Si in Fd$\bar{3}$m, pure shear stress on the (110) plane in the [1$\bar{1}$0] direction by DFT (r2SCAN) → true shear stress τ at γ = 21% 8.99 GPa, true shear stress τ at γ = 24.5% 9.65 GPa, true shear stress τ at γ = 28% 10.1 GPa, true shear stress τ at γ = 31.5% 10.4 GPa, true shear stress τ at γ = 35% 10.5 GPa, true shear stress τ at γ = 38.5% 10.5 GPa